We ran r²SCAN molecular dynamics on one impact of a neutral 15 eV Ar atom on surface obtained by adding 10.2 Cl atoms per nm² to pristine Si(100) with tilted dimers in p(2×2) order (incidence normal to the surface, impact site 0.1 Å from the uppermost Si atom, passing 1.85 Å from Cl sitting 1.0 Å above the top and 0.10 Å from Si sitting at the top, target at 0 K) (remark: not checked against measurements; one trajectory, not a mean) and found that its count of broken slab bonds among the remaining atoms after relaxation is 0.00.